Simulation summary

1. triclinic NiV2Te2O10 (space group P-1), at T = 300 K: r2SCAN+U lattice thermal conductivity within one 100 nm grain (a) 3.1 W/(m K), lattice thermal conductivity within one 100 nm grain (b) 4.0 W/(m K), lattice thermal conductivity within one 100 nm grain (c) 3.1 W/(m K)
2. trigonal Mg2Ga2Se3S2 (space group P-3m1), at T = 300 K: r2SCAN+rVV10 lattice thermal conductivity within one 100 nm grain (a) 7.2 W/(m K), lattice thermal conductivity within one 100 nm grain (b) 7.2 W/(m K), lattice thermal conductivity within one 100 nm grain (c) 0.61 W/(m K)
3. orthorhombic MgSn2O5 (space group Cmcm), at T = 600 K: r2SCAN lattice thermal conductivity within one 100 nm grain (a) 3.6 W/(m K), lattice thermal conductivity within one 100 nm grain (b) 3.0 W/(m K), lattice thermal conductivity within one 100 nm grain (c) 3.4 W/(m K)
4. orthorhombic CaFe2O4 (space group Pnma), at T = 300 K: r2SCAN+U lattice thermal conductivity within one 100 nm grain (a) 4.1 W/(m K), lattice thermal conductivity within one 100 nm grain (b) 8.4 W/(m K), lattice thermal conductivity within one 100 nm grain (c) 4.0 W/(m K)